Calculated properties

formula  space group  case  theory  remark  lowest of the three principal elastic dipole components, charge +2, Fermi level pinned to the VBM (positive = lattice dilation) [eV]  median eigenvalue of Pij for q = +2 and EF = Ev (positive = lattice expansion) [eV]  largest principal value of the elastic dipole tensor in charge state +2 with the Fermi level at the VBM (positive for lattice expansion) [eV]
4H-SiC  P63mc  N on C's site next to a vacancy of C, in the lowest form on its migration path  r2SCAN meta-GGA  a rival form or path lies close; the pair may not be bound; the supercell may bias an open shell's anisotropy; not checked against measurements  -11.7  -6.6  3.7